{"formula": "TDMAHf on a bare rhodium (111) surface", "case": "not dissociated, surface concentration 1.01E14 cm-2", "xc": "rev-vdW-DF2", "minimum Hf-Rh distance between adsorbate Hf and surface Rh [Å]": 2.79}